Formula, Symmetry, System, Method, Adsorption energy of whole H2 in r2SCAN [eV]
rhombohedral Ca7 Nb2 O12, "R32, rhombohedral", (01-12) facet, r²SCAN, -0.18
tetragonal Cu1 Pd7 S8, "P-4, tetragonal", (121) facet, r²SCAN, -0.44
tetragonal PbO (lead(II) oxide), "I41/a, tetragonal", (101) facet, r²SCAN, -0.10
rhombohedral Pd1 Pt1 Ru8, "R3m, rhombohedral", (0001) facet, r²SCAN, -0.11
Chevrel-phase MgMo3Se4, "P-1, triclinic", (100) facet, r²SCAN, -0.30
Y2MgNSe2F, P21/m, (11-2) surface, r²SCAN, -0.16
monoclinic MoO2, P21/c, (010) surface, r²SCAN, -0.29
CrNbO4, I41md, (100) surface, r²SCAN, -0.33
rhombohedral Al2 Ga2 Mn1 Rh2, "R-3m, rhombohedral", (01-15) facet, r²SCAN, -0.37
orthorhombic Mg2GeO4 (magnesium orthogermanate), "Pnma, orthorhombic", (010) facet, r²SCAN, -0.19
tetragonal Br1 S4 Sc4, "I4/m, tetragonal", (001) facet, r²SCAN, -0.16
PbLu2S4, Pnma, (001) surface, r²SCAN, -0.17
triclinic Mo1 Te4 W2, "P-1, triclinic", (001) facet, r²SCAN, -0.48
Sc3ZrAs4, Pm-3m, (100) surface, r²SCAN, -0.15
triclinic Al17 As19 Ti1 Zn1, "P1, triclinic", (-141) facet, r²SCAN, -0.40
monoclinic K5 Nb1 O5, "C2/c, monoclinic", (010) facet, r²SCAN, -0.12